VGa3O7 (R3m, rhombohedral), +2% biaxial strain in (11-20), no Poisson relaxation; r2SCAN meta-GGA; average nearest-neighbour interatomic distance 1.815 Å; shortest bond length from Ga to its first coordination sphere 1.874 Å; maximum first-shell Ga–neighbour separation r_max 2.071 Å
Al2Ga2N3As (Cmm2, orthorhombic); r2SCAN meta-GGA; incompressibility 147 GPa
Na2SnGeCl6 (R3), -1.5% uniaxial strain along [1-100]; r2SCAN meta-GGA; mass density 2.481 g cm⁻³; average nearest-neighbour interatomic distance 2.529 Å; shortest bond length from Sn to its first coordination sphere 2.567 Å; mean transverse strain ε_trans 0.567 %
In7PAs6 (R3m, rhombohedral), pressurized to 4 GPa; r2SCAN meta-GGA; lattice constant a 4.215 Å; c-axis length 72.27 Å; mass density 5.752 g cm⁻³; average nearest-neighbour interatomic distance 2.574 Å; shortest bond length from As to its first coordination sphere 2.586 Å; maximum first-shell As–neighbour separation r_max 2.595 Å
Ba2PtSe (P4/mmm); DFT (PBEsol) (remark: doubtful); low-frequency dielectric constant 20
ordered Mg0.25Zn0.25Cd0.5Te0.5Se0.5 (Cm, monoclinic); DFT (PBEsol) (remark: doubtful); low-frequency dielectric constant 11
silver(III) oxide (Fdd2, orthorhombic); r2SCAN meta-GGA (remark: without LO-TO splitting); highest phonon wavenumber at q = 0 (without LO–TO splitting) 578 cm⁻¹
CaSr2SbCl3 (P4/mmm, tetragonal); DFT-LDA (remark: doubtful: it includes the strain energy of another functional's geometry); formation energy from the elements -2.0 eV/atom